Calculated properties

At the PBE level, rutile VO2 in P42/mnm (spins alternating (001) planes) shows a density of states N(E) averaged over approximately E<sub>F</sub> ± 0.4 eV of 0.801 states/eV per atom, a largest on-site spin moment of 0.009 μ_B and an energy difference E − E<sub>FM</sub> (reference initialized as FM) of 82.42 meV per V atom.